First-principles data

amorphous InGaZnO4 of low density (5.24 g/cm³), In atom (with a share of the trapped electrons; neighbours O at 2.07, 2.12 and 2.23 Å; nearest metal Ga at 2.67 Å; 1.41 Å from the defect) at an O vacancy (charge 0; the missing O was bonded to 1 In, 1 Ga and 1 Zn; nearest metals In at 1.4 Å, Ga at 1.4 Å, Zn at 2.6 Å, Zn at 3.4 Å and Zn at 3.5 Å); HSE06 on r²SCAN geometries (remark: such values missed their lab check, which had only other elements; a learned potential made the glass); ¹¹⁵In C_Q: 407 MHz; η<sub>Q</sub>: 0.86